1. rubidium sodium osmium fluoride (RbNaOsF6) (P312, #149), 189Os Mössbauer spectrum: DFT (r2SCAN) electric quadrupole interaction parameter eQV_zz for osmium 28.74 mm/s, main component Vzz of the EFG tensor at Os 40.3 ×10²¹ V/m², Os-site field-gradient asymmetry parameter 0.41